DFT results

Within the study of a defect in HSE06 (with r2SCAN's lattice and size correction), Br in an interstitial position in rhombohedral In6O12W [No. 148] is found to have a defect's donor level by HSE06, below the conduction-band bottom of 1.82 eV, a defect's acceptor level by HSE06, above the valence-band top of 1.94 eV and a defect's deepest level by HSE06, from the nearer band edge of 1.82 eV. Within the study of a defect in HSE06 (with r2SCAN's lattice and size correction), In at the Ca position in lime (CaO) is found to have a defect's donor level by HSE06, below the conduction-band bottom of 1.13 eV, a defect's acceptor level by HSE06, above the valence-band top of 4.18 eV and a defect's deepest level by HSE06, from the nearer band edge of 1.13 eV. Cl at the S position in rhombohedral AlCdSSb [No. 160] was studied in a hydrogen-like model (on r2SCAN+rVV10's band mass) (remark: a hydrogen-like estimate), where its defect's donor level by HSE06, below the conduction-band bottom equals 0.02 eV and its defect's deepest level by HSE06, from the nearer band edge equals 0.02 eV. Rh at the Ti position in monoclinic O7Sc2Ti2 [No. 12] was studied in the study of a defect in HSE06 (with r2SCAN's lattice and size correction), where its defect's donor level by HSE06, below the conduction-band bottom equals 3.39 eV, its defect's acceptor level by HSE06, above the valence-band top equals 2.97 eV and its defect's deepest level by HSE06, from the nearer band edge equals 2.55 eV. Os at the Te position in triclinic ReTe2 [No. 2] was studied in the study of a defect in HSE06 (with r2SCAN+rVV10's lattice and size correction), where its defect's donor level by HSE06, below the conduction-band bottom equals 0.78 eV, its defect's acceptor level by HSE06, above the valence-band top equals 0.74 eV and its defect's deepest level by HSE06, from the nearer band edge equals 0.12 eV. Within the study of a defect in HSE06 (with r2SCAN+rVV10's lattice and size correction), Bi on Sn's site in ZrSnO3 [R-3] is found to have a defect's donor level by HSE06, below the conduction-band bottom of 1.12 eV, a defect's acceptor level by HSE06, above the valence-band top of 1.86 eV and a defect's deepest level by HSE06, from the nearer band edge of 1.12 eV. Within the study of a defect in HSE06 (with r2SCAN+rVV10's lattice and size correction), Ta at the In position in cubic Ga3InSb4 [No. 215] is found to have a defect's donor level by HSE06, below the conduction-band bottom of 0.43 eV and a defect's deepest level by HSE06, from the nearer band edge of 0.09 eV. Within the study of a defect in HSE06 (with r2SCAN's lattice and size correction), Ga at the Sn position in monoclinic Ge4O9Sn [No. 5] is found to have a defect's donor level by HSE06, below the conduction-band bottom of 2.71 eV, a defect's acceptor level by HSE06, above the valence-band top of 2.17 eV and a defect's deepest level by HSE06, from the nearer band edge of 2.17 eV. O at the Si position in 4H-CSi was studied in the study of a defect in HSE06 (with r2SCAN's lattice and size correction), where its defect's donor level by HSE06, below the conduction-band bottom equals 1.75 eV, its defect's acceptor level by HSE06, above the valence-band top equals 1.44 eV and its defect's deepest level by HSE06, from the nearer band edge equals 1.44 eV. Within a hydrogen-like model (on r2SCAN's band mass), Ga at the Be position in monoclinic As3Be2Ge2P [No. 5] (remark: a hydrogen-like estimate) is found to have a defect's donor level by HSE06, below the conduction-band bottom of 0.04 eV and a defect's deepest level by HSE06, from the nearer band edge of 0.04 eV. Within the study of a defect in HSE06 (with r2SCAN's lattice and size correction), Ti at the Al position in tetragonal Al2GeN4Zn [No. 121] is found to have a defect's donor level by HSE06, below the conduction-band bottom of 1.06 eV and a defect's deepest level by HSE06, from the nearer band edge of 1.06 eV. Within the study of a defect in HSE06 (with r2SCAN's lattice and size correction), a native Mo interstitial in layered hexagonal MgMoN2 is found to have a defect's donor level by HSE06, below the conduction-band bottom of 0.43 eV, a defect's acceptor level by HSE06, above the valence-band top of 1.03 eV and a defect's deepest level by HSE06, from the nearer band edge of 0.43 eV. Within the study of a defect in HSE06 (with r2SCAN's lattice and size correction), K at the Sr position in orthorhombic O5SrTi2 [No. 63] is found to have a defect's donor level by HSE06, below the conduction-band bottom of 2.71 eV, a defect's acceptor level by HSE06, above the valence-band top of 1.25 eV and a defect's deepest level by HSE06, from the nearer band edge of 1.25 eV. Within a hydrogen-like model (on r2SCAN's band mass), Hf on Y's site in YTa3N6 [P21/m] (remark: a hydrogen-like estimate) is found to have a defect's donor level by HSE06, below the conduction-band bottom of 0.00 eV and a defect's deepest level by HSE06, from the nearer band edge of 0.00 eV. Within a hydrogen-like model (on r2SCAN+rVV10's band mass), Zr at the Sb position in monoclinic BiSbTe3 [No. 10] (remark: a hydrogen-like estimate) is found to have a defect's donor level by HSE06, below the conduction-band bottom of 0.00 eV and a defect's deepest level by HSE06, from the nearer band edge of 0.00 eV. Cl at the O position in monoclinic O24Ti7Zr5 [No. 7] was studied in the study of a defect in HSE06 (with r2SCAN's lattice and size correction), where its defect's donor level by HSE06, below the conduction-band bottom equals 0.87 eV and its defect's deepest level by HSE06, from the nearer band edge equals 0.87 eV.